According to HSE06+D3(BJ), In2TeSe (P2/m) (remark: doubtful: it includes the strain energy of another functional's geometry) has an energy of mixing from InTe and InSe in the R-3m structure of 9.7 meV/atom.